Na<sub>2</sub>ScPS<sub>4</sub> [P2/m, monoclinic] by r²SCAN -> calculated lowest direct band-gap energy E<sub>dir</sub> 1.706 eV
BeCN<sub>2</sub> [I-4m2, tetragonal], (001) in-plane biaxial strain of +3% by TM -> calculated lowest direct band-gap energy E<sub>dir</sub> 4.172 eV
Mg2ZnCdTe4 [Pm], -2.4% biaxial strain in the (001) plane by HSE -> calculated lowest direct band-gap energy E<sub>dir</sub> 2.423 eV
ordered GaP<sub>0.125</sub>As<sub>0.625</sub>Sb<sub>0.25</sub> [R3m, rhombohedral], with the lattice vectors of Al<sub>8</sub>PAs<sub>5</sub>Sb<sub>2</sub> by HSE12+SOC -> calculated lowest direct band-gap energy E<sub>dir</sub> 0.313 eV
ordered Pb<sub>2</sub>CdSe<sub>0.5</sub>Te<sub>2.5</sub> [P3m1, trigonal] by TASK -> calculated lowest direct band-gap energy E<sub>dir</sub> 1.386 eV
InGa<sub>2</sub>Al<sub>3</sub>Sb<sub>6</sub> [P3m1, trigonal] by HSE -> calculated lowest direct band-gap energy E<sub>dir</sub> 0.767 eV, orientationally averaged effective hole mass (harmonic average) 0.164 m_0
CdIn<sub>2</sub>GeAs<sub>4</sub> [I-42m, tetragonal] by HISS+SOC -> calculated lowest direct band-gap energy E<sub>dir</sub> 0.758 eV, orientationally averaged effective hole mass (harmonic average) 0.102 m_0
RbZnScBr<sub>6</sub> [P312, trigonal] by RS-DDH -> calculated lowest direct band-gap energy E<sub>dir</sub> 5.492 eV